{"formula": "(50-53) TB in WC-type TaN", "xc": "DFT-r2SCAN", "remark": "not checked against measurements; a lower structure may exist", "Griffith work of fracture to the crystal's plain, relaxed surfaces [J/m²]": 3.59}